First-principles data

According to DFT-LDA, Ti4FeRh [P4/mmm, tetragonal] ([110] axis strained uniaxially by -1.5%) has an average DOS within approximately ±0.2 eV of the Fermi level of 0.864 states/eV per atom.
At the GGA-PBEsol level, Np3Tl [Pm-3m, cubic] shows an average DOS within approximately ±0.2 eV of the Fermi level of 3.364 states/eV per atom, a mean magnitude of the group velocity on the Fermi surface of 1.313 10⁵ m/s, a spin polarisation of the electronic states near the Fermi level of 55.94 % and a largest atomic spin magnetic moment of 3.664 μ_B.
At the r2SCAN meta-GGA level, KNaBeGeCl6 [R3, rhombohedral] shows a V/N of 28.0 A^3/atom.
According to v2-sregTM, CaLaSe2 [P4/mmm, tetragonal] (+1.5% isotropic strain within the (001) plane) has an average DOS within approximately ±0.2 eV of the Fermi level of 0.370 states/eV per atom and a mean magnitude of the group velocity on the Fermi surface of 6.677 10⁵ m/s.